* AlRhSi6 (R-3): r²SCAN theoretical density 3.83 g/cm3, formation energy ΔE_cp relative to the most competing phases 143 meV per atom, cohesion energy 4.78 eV/atom